Simulation summary

We ran DFT (PBEsol) on diffusion of the pair of substitutional Ta and a vacancy on Si sites along the (114)[1-10] symmetric tilt grain boundary in C11b MoSi2 (remark: not checked against measurements; may be too low, as the bulk's cell is small) and found that its segregation energy relative to the same defect in bulk MoSi$_2$ (negative = favourable) is -4.03 eV.